DFT results

r2SCAN+D3(BJ) gives Hf substituting for Ta (site 1 of 2) in 6R-TaS2 (R3m) (1 in 8) a substitution energy of -1.48 eV.